Simulation summary

* gas-phase dissociation iPr → C3H6 + H, parent molecule: isopropyl radical: r2SCAN-D4//ωB97X-D3(BJ) (remark: not checked against measurements) dissociation energy at 0 K 1.76 eV
* reaction Ni(iPr-dad)2* → Ni(iPr-dad)* + iPr-dad* on Ni/Si-terminated NiSi(111), iPr-dad: 1,4-diisopropyl-1,4-diazabutadiene: r2SCAN+rVV10//rev-vdW-DF2 (remark: the same calculation in rev-vdW-DF2 missed its lab check; the path may rise further; only an estimate, as no saddle converged) activation energy from the adsorbed reactant 0.29 eV, apparent activation barrier, referenced to the gas-phase reactant -1.81 eV
* a-Si3N4 surface bearing 4.3 NH2 groups and 4.3 NH groups per nm², reaction N-H* + Ru(C6H6)(chd) → N-Ru(chd)(C6H6·H)* (Ru(C6H6)(chd) = (benzene)(1,3-cyclohexadiene)ruthenium), in-plane cell area 1.16 nm²: ωB97M-V//r2SCAN+rVV10 (remark: r2SCAN+rVV10 missed its lab check on barriers; a lower path may exist; its edge-sharing tetrahedra may be unusually reactive; one patch of a glass that a learned potential made; the slab has a lower form) activation barrier from the adsorbed state 2.30 eV, E_TS − E(separated reactants) 1.25 eV
* a shorted capacitor of wurtzite Al0.67Sc0.33N (0001) between Mo(110) electrodes, 8 cation planes thick, ordered alloy with zigzag chains of the rarer cation, bcc Mo strained to fit the film, abrupt single-domain model, with 2/3 N added for each outermost cation at its top interface, polarized away from the top interface, at the interface that the polarization points away from: r2SCAN+rVV10 (remark: not checked against measurements; an electrode reconstructed) interfacial N–Mo contact density (N in the film, Mo in the electrode) 47.0 per nm², minimum distance between N in the film and Mo in the electrode 1.93 angstrom, interatomic distance averaged over N(film)···Mo(electrode) contacts 2.13 angstrom, interfacial Al–Mo contact density (Al in the film, Mo in the electrode) 8.4 per nm², minimum distance between Al in the film and Mo in the electrode 2.72 angstrom, interatomic distance averaged over Al(film)···Mo(electrode) contacts 2.98 angstrom
* Mg-doped wurtzite ZnO with Mg on 16.7% of cation sites, (0001)-oriented film at 0% biaxial strain, single Zn40Mg8O48 special quasirandom structure: r2SCAN+rVV10 mean Zn charge state from Bader partitioning, positive for electron loss 1.28 e, mean Mg charge state from Bader partitioning, positive for electron loss 1.74 e, mean O charge state from Bader partitioning, positive for electron loss -1.36 e
* NH adsorbed on the Co (0001) facet: RPBE//rev-vdW-DF2 (remark: the same calculation in rev-vdW-DF2 missed its lab check) formation energy relative to NH3(g) and H2(g) 0.23 eV
* amorphous multicomponent oxide with In, Ga and Zn cations in a mole ratio of 5:1:3, 13 O atoms (those within 4 Å of the defect) at an O vacancy (charge 0; the missing O was bonded to 1 Ga and 2 Zn; nearest metals Ga at 1.6 Å, Zn at 1.7 Å, Zn at 1.7 Å, Zn at 3.0 Å and Zn at 3.2 Å): DFT-r2SCAN (remark: not checked against measurements; a learned potential made the glass) site-averaged initial-state O 1s CLBE shift relative to the same sites without the defect -0.02 eV
* gas-phase dissociative electron attachment e⁻ + HNEt2 → CH3CHNHCH2CH3 + H⁻, parent molecule: diethylamine: r2SCAN-D4//ωB97X-D3(BJ) (remark: not checked against measurements) E_th (thermochemical, 0 K) 2.96 eV
* asymmetric (-5 -3 -2)/(1 -3 6) interface between MnP-type RhSi grains misoriented by 81°: RPBE (remark: not checked against measurements) grain boundary energy (γ_gb) 1.15 J m⁻²
* AlN (P63mc), N vacancy at the threading edge (a-type) dislocation, Burgers vector 1/3⟨11-20⟩, line along [0001], glide plane (1-100), core structure: 4 ring, one defect per 10.0 Å of line: HSE06 on r2SCAN geometries (remark: the same calculation in r2SCAN missed its lab check in Si; may include the metastable core's own relaxation) segregation energy to the dislocation for charge state +1, sign chosen so that positive means attraction 2.35 eV, segregation energy to the dislocation for charge state +3, sign chosen so that positive means attraction 4.14 eV, segregation energy to the dislocation for charge state +2, sign chosen so that positive means attraction 3.66 eV, segregation energy to the dislocation for charge state 0, sign chosen so that positive means attraction 3.47 eV, segregation energy to the dislocation for charge state -1, sign chosen so that positive means attraction 4.83 eV
* Al(CH3)3F* + MoO2F* → Al(CH3)2F* + MoO2(CH3)F* on Mo(110): rev-vdW-DF2 (remark: this method puts whole depositions too far uphill; a pose with a barely broken bond is lower) energy change of the surface reaction, each species adsorbed on its own -0.53 eV
* substitutional Mo on the Se site in freestanding 2H-WSe2 monolayer: rev-vdW-DF2 (remark: not checked against measurements) formation energy when neutral (from bcc Mo and solid Se) 5.20 eV